First-principles data

ωB97X-D3(BJ) run on gaseous WH(SiCl3)Cp2 finished: dipole moment = 7.06 D
DFT-HSE06 run on O dangling bond (backed by one Si) with added F near the interface of SiO2 on Si0.75Ge0.25(001) strained to Si, a-SiO2 side of interface 1, d = 5.4 Å (remark: one site in one model) finished: net spin moment (charge state 0) = 0.00 μB, length of the F atom's shortest bond, to O (charge state 0) = 1.419 Å, intrinsic atomic orbital (IAO) charge of the F atom (charge state 0) = -0.14 e
r²SCAN ΔSCF on r²SCAN+rVV10 geometries run on Ir(111)-(2×2) with 0.25 ML of O in fcc sites, C atom (bonded to 3 H and N; one of 8 alike) of intact adsorbed Hf(NMe2)4, adsorption density 0.98 nm⁻² (remark: not checked against measurements) finished: core-level C 1s binding-energy shift (relative to C bonded to 3 H and N in gaseous Hf(NMe2)4, a mean over 8 such atoms, after adding the adsorbate-free surface's work function) = -0.84 eV, initial-state part of the C 1s shift (relative to C bonded to 3 H and N in gaseous Hf(NMe2)4, a mean over 8 such atoms, after adding the adsorbate-free surface's work function) = 1.29 eV, final-state (screening) part of the C 1s shift (relative to C bonded to 3 H and N in gaseous Hf(NMe2)4, a mean over 8 such atoms, after adding the adsorbate-free surface's work function) = -2.13 eV
DFT-r2SCAN run on amorphous ternary oxide containing indium and zinc in a mole ratio of 1 to 2, Zn atom (bonded to 4 O at 1.92 to 2.10 Å), melt-quench model no. 7, without defects (remark: such values missed their lab check; a learned potential made the glass; the sign means little, as η is near 1) finished: quadrupole coupling C_Q of ⁶⁷Zn = -18.9 MHz, field-gradient asymmetry η = 0.90
DFT-r2SCAN run on amorphous Ga-Zn oxide (Ga:Zn = 1:5), O atom (bonded to 1 Ga and 3 Zn; 3.31 Å from the defect) at an O vacancy with one H 2.4 Å away (charge -1; as H on metal; the missing O was bonded to 4 Zn; the metals nearest to the vacant site are Zn at 1.6 Å, Zn at 1.6 Å, Zn at 1.8 Å, Zn at 2.3 Å and Zn at 3.2 Å) (remark: not checked against measurements; a learned potential made the glass; the structure isn't a minimum in HSE06; it may ionize in a larger cell; metals trap two of the electrons, and in HSE06 such forms are almost never as stable as charge +1; without the cell's charged background, about 0.2 eV higher per unit of positive charge; with the core hole its sign may differ) finished: initial-state O 1s binding-energy shift (relative to its element's mean in the defect-free film) = 0.59 eV, initial-state O 1s binding-energy shift (relative to the same atom without the defect) = 0.13 eV
G0W0@ωB97X-D3(BJ)//ωB97X-D3(BJ) run on gaseous SnEt2, name: diethyltin (remark: not checked against measurements) finished: binding energy of occupied level 2 (counted from the highest, with levels of like energy grouped) = 9.2 eV, binding energy of occupied level 3 (counted from the highest, with levels of like energy grouped) = 12.2 eV, binding energy of occupied level 4 (counted from the highest, with levels of like energy grouped) = 12.5 eV, binding energy of occupied level 5 (counted from the highest, with levels of like energy grouped) = 12.6 eV, binding energy of occupied level 6 (counted from the highest, with levels of like energy grouped) = 12.8 eV, binding energy of occupied level 7 (counted from the highest, with levels of like energy grouped) = 13.4 eV
DFT-PBEsol run on Si(100)-(2×1) with 0.5 ML OH and 0.5 ML H (one of each on every dimer, OH all on one side of the row), band of the O-H stretch of OH bonded to Si (one mode per cell) at the reacting site after the step O-H* + O-MoO2Cl* → (O)2MoO2* + HCl (earlier: MoO2Cl2 binds at O-H and loses Cl as HCl), A_cell = 1.2 nm² (remark: the product may have lower forms) finished: mean length of the stretching bonds = 0.973 Å
BEEF-vdW on rev-vdW-DF2 geometries run on hydroxylated monoclinic ZrO2(-111), with 4.5 bridging OH per nm², ordered monolayer of the silanetriol C12H28O3Si (O-H* + R-Si(OH)3 → O-Si(OH)2R* + H2O, R = dodecyl), 4.51 molecules per nm², 2 per cell (remark: this kind of calculation missed its lab check; such changes were mostly too negative; the silanes aren't cross-linked; includes a rearrangement of the surface) finished: change in work function on coating (the step in the vacuum level, with no band bending) = 0.79 eV
PBEsol on r²SCAN geometries run on amorphous HfO2 film with Ti3AlC(001) top and bottom electrodes, interstitial O (4.0 Å into the electrode from the electrode's outer plane; nearest its centre are O at 0.0 Å, Al at 1.8 Å and Ti at 2.0 Å) in a stack (remark: atoms' shifts narrowly missed their lab check; one small model of the interface; the stack's own moments are left out) finished: initial-state Ti 2p binding-energy shift caused by the defect (mean over 2 atoms 3.6 Å from the defect's centre) = -0.04 eV, initial-state Ti 2p binding-energy shift caused by the defect (mean over 2 atoms 3.8 Å from the defect's centre) = 0.01 eV
DFT-r2SCAN run on amorphous In-Ga-Zn oxide (In:Ga:Zn = 5:1:3), Ga atom (neighbours O at 1.80, 1.85, 1.87 and 1.89 Å; nearest metal Ga at 3.25 Å; 2.45 Å from the defect) at interstitial H (charge +1; as a hydroxyl; nearest metals In at 2.5 Å, Ga at 2.5 Å, Zn at 2.9 Å, In at 2.9 Å and In at 3.1 Å) (remark: not checked against measurements; a learned potential made the glass; includes a lasting rearrangement of the glass; without the cell's charged background, about 0.2 eV higher per unit of positive charge; with the core hole its sign may differ) finished: initial-state Ga 1s binding-energy shift (relative to its element's mean in the defect-free film) = 0.28 eV, initial-state Ga 1s binding-energy shift (relative to the same atom without the defect) = 0.17 eV
harmonic transition-state theory on RPBE//rev-vdW-DF2 run on the reaction HCOOH* → CHOH* + O* on Ru(0001) precovered with 4.9 C2H5 per nm², 1.02 nm² cell (remark: the layer rearranges into a higher form than its reference, and a lower one may exist; an adsorbed state may be short-lived; the layer has a lower arrangement that the search missed; the barrier may be too high, as the path starts above the reactants' lowest state; the search may have missed a lower arrangement of the layer) finished: log10 of the backward rate constant in s⁻¹ (300 °C, per site at unit coverages) = 0.6
PBEsol on HSE06 geometries run on α-Al2O3 [R-3c], technetium substitutional on aluminum, charge +1, spin 3/2, about C3 symmetry, nucleus: Al with 6 O at 1.85 to 1.98 Å, 3.52 Å from the atom with the most spin, mean of 3 alike (remark: the isotropic part lacks core polarization) finished: isotropic ²⁷Al hyperfine coupling a = 3.28 MHz, axial ²⁷Al hyperfine coupling b (A∥ = a + 2b) = 0.64 MHz
DFT-r2SCAN run on wurtzite AlN with O on 6.25% of the anion sites and compensating vacancies on 2.08% of the cation sites, (0001) film at +1% biaxial strain, Al47N45O3 cell, uniform polarization reversal through the layered hexagonal structure (remark: not checked against measurements) finished: switching barrier = 336.7 meV per formula unit, energy of the reversed state relative to the start, with the dopants left in place = 0.0 meV per formula unit
DFT-r2SCAN run on diffusion of the Si self-interstitial along the (112)[1-10] symmetric tilt grain boundary in C11b MoSi2 (remark: not checked against measurements) finished: segregation energy from the same defect in bulk MoSi2 (negative if bound) = -3.84 eV
HSE06 on r²SCAN geometries run on amorphous ternary oxide containing indium and gallium in a mole ratio of 1 to 5, O atom (bonded to 2 In and 1 Ga at 1.81 to 2.15 Å), melt-quench model no. 5, without defects (remark: such values missed their lab check; a learned potential made the glass; the sign means little, as η is near 1) finished: quadrupole coupling C_Q of ¹⁷O = 4.03 MHz
PBEsol on r²SCAN geometries run on amorphous TaN with one added Nb atom, initial guess: largest voids, structure relaxed, mean across sites (remark: the same calculation in r2SCAN missed its lab check; a learned potential made the glass; other atoms move most in some hops; an estimate, as the glass settled further at some sites; single hops understate the barrier to diffusion) finished: solution energy at the easiest hop's saddle (against bulk Nb) = 2.14 eV
rev-vdW-DF2 run on a parallel bilayer of CaI2 in AbC BcA stacking, sites lettered from the bottom, anions in capitals (remark: not checked against measurements; sensitive to the choice of valence shells) finished: energy relative to AbC AbC stacking = 5.45 meV per unit cell, interlayer spacing between the facing atomic planes = 3.455 Å
B2GP-PLYP-D3(BJ)//ωB97X-D3(BJ) run on the gas-phase ion-pair formation e⁻ + IrCp(NCMe) → IrCp⁻ + MeCN⁺ + e⁻, NCMe: acetonitrile (remark: not checked against measurements) finished: thermochemical threshold energy at 0 K = 14.19 eV
r²SCAN ΔSCF run on amorphous mixed oxide of indium, gallium and zinc in the atomic proportions 1:3:2, O atom (of a hydroxyl; neighbours Zn at 1.95 Å (which has 5 O), In at 2.10 Å (6 O); H at 0.983 Å; 0.98 Å from the defect) at interstitial H (charge +1; as a hydroxyl; nearest metals Zn at 2.3 Å, In at 2.6 Å, Ga at 2.8 Å, Zn at 2.9 Å and Ga at 2.9 Å) (remark: a learned potential made the glass; includes a lasting rearrangement of the glass; without the cell's charged background, about 0.2 eV higher per unit of positive charge) finished: core-level O 1s binding-energy shift (relative to its element's mean in the defect-free film) = 0.59 eV
DFT-PBEsol run on Sc3OsC4 [Immm] (remark: not checked against measurements; the lattice has imaginary phonons at 295 K in one or more functionals) finished: ballistic conductance per area (across the (001) plane) = 0.214 ×10¹⁵ S/m², ballistic conductance per area (across the (100) plane) = 0.322 ×10¹⁵ S/m², ballistic conductance per area (across the (010) plane) = 0.677 ×10¹⁵ S/m², ballistic conductance per area (across the (110) plane) = 0.484 ×10¹⁵ S/m², ballistic conductance per area (across the (101) plane) = 0.322 ×10¹⁵ S/m², ballistic conductance per area (across the (011) plane) = 0.641 ×10¹⁵ S/m²
ωB97X-D3(BJ) run on transition state of the gas-phase reaction Ru(C2H5)Cp(CO)2 + Si(OH)3(Si(OH)3) → Ru(Si(OH)3)Cp(CO)2 + Si(OH)3(CH2CH3), singlet path; second reactant: a molecular model of an oxygen vacancy, which is an Si-Si bond; surface modeled: silica finished: Ru-C distance (breaking bond) = 3.04 Å, Ru-C Mayer bond order (breaking bond) = 0.10, Si-Si distance (breaking bond) = 2.52 Å, Si-Si Mayer bond order (breaking bond) = 0.80, Ru-Si distance (forming bond) = 3.55 Å, Ru-Si Mayer bond order (forming bond) = 0.10
r²SCAN+rVV10 run on H-terminated Si0.5Ge0.5(100)-(2×1) with one H per dimer atom, etch step (*Ge)(*Si)(*SiH)Ge(OH) + H2O(g) + H2O(g) → (*Ge)(*Si)Ge(OH)2 + *SiH2 + H2O(g) (H2O breaking the Ge-Si dimer bond, with a second H2O as the proton's relay), reactive Ge (initial bond lengths to O, Si, Si, Ge of 1.81, 2.40, 2.48, 2.45 Å), scission of the 2.48 Å bond, 1.22 nm² supercell (remark: its k-points omit Γ, so the gap may be too wide; one random arrangement of the alloy; the saddle covers only part of the step) finished: calculated gap of the thin slab with its surface states (at the transition state) = 1.67 eV
HSE06-D3(BJ)//r²SCAN+rVV10 run on α-cristobalite SiO2(101) with 4.9 F per nm², etch step (*O)3SiF + H(g) → (*O)2SiF• + *OH (H• breaking the Si-O back bond, from the O side), 1.63 nm² cell finished: calculated gap of the thin slab with its surface states (before the step) = 8.23 eV, highest occupied level of the slab (before the step, relative to vacuum) = -10.30 eV, lowest unoccupied level of the slab (before the step, relative to vacuum) = -2.07 eV, calculated gap of the thin slab with its surface states (at the transition state) = 3.17 eV, calculated gap of the thin slab with its surface states (with the products adsorbed) = 3.44 eV
RPBE//rev-vdW-DF2 run on H adatom on Rh(111) with a preadsorbed methylcyclopentadienyl coverage of 1.9 nm⁻², lateral cell area: 1.57 nm² (remark: the same calculation in rev-vdW-DF2 missed its lab check on clean surfaces) finished: formation energy (against H2(g)) = -0.26 eV